First-principles data

* B2 GdAl: r2SCAN 5d-projected electron count per Gd site in the occupied bands 2.3, DOS-weighted average of E − EF over occupied Gd 5d states -2.21 eV, 4f-projected electron count per Gd site in the occupied bands 7.0, DOS-weighted average of E − EF over occupied Gd 4f states -5.46 eV, 3p-projected electron count per Al site in the occupied bands 2.0, DOS-weighted average of E − EF over occupied Al 3p states -2.13 eV
* TiMnRu2 (P4/mmm): r2SCAN 3d-projected electron count per Ti site in the occupied bands 2.8, DOS-weighted average of E − EF over occupied Ti 3d states -2.62 eV, 3d-projected electron count per Mn site in the occupied bands 5.5, DOS-weighted average of E − EF over occupied Mn 3d states -2.85 eV, 4d-projected electron count per Ru site in the occupied bands 7.4, DOS-weighted average of E − EF over occupied Ru 4d states -2.70 eV
* Zr6IrP2 (P-62m): r2SCAN imaginary part of the dielectric constant due to interband transitions at 0.5 eV 72, imaginary part of the dielectric constant due to interband transitions at 0.75 eV 50, imaginary part of the dielectric constant due to interband transitions at 1 eV 36, imaginary part of the dielectric constant due to interband transitions at 1.25 eV 33, imaginary part of the dielectric constant due to interband transitions at 1.5 eV 31, imaginary part of the dielectric constant due to interband transitions at 2 eV 23
* Sc5Co2Al4 (Pbam): r2SCAN atomic volume 18 Å3/atom
* InGa2F9 (P321): r2SCAN shifted to the HSE06 gap n(E ⊥ c) at 589 nm 1.46, refractive index at 589 nm for light polarized along c 1.48
* LaBiO3 (P21/c): HSE06 calculated smallest direct band-gap energy Eg,dir 2.93 eV, calculated band gap with SOC 2.65 eV, calculated lowest direct energy gap with spin–orbit effects 2.65 eV
* Ba6Au3Br2 (C2/m): r2SCAN formation enthalpy -1.1 eV atom⁻¹
* C14H14Cl2CoN4 (P21): r2SCAN+rVV10 average partial charge on cobalt by Bader partitioning 1.21 e, average partial charge on carbon by Bader partitioning 0.16 e, average partial charge on nitrogen by Bader partitioning -0.85 e, average partial charge on hydrogen by Bader partitioning 0.09 e, average partial charge on chlorine by Bader partitioning -0.69 e